First-principles data

r2SCAN-D4//ωB97X-D3(BJ) predicts that gaseous Cr(C6H6)(CO)2 (name: (benzene)dicarbonylchromium) (remark: a ground state's spin is unsure) has an electronic energy of the singlet relative to the triplet of 0.13 eV.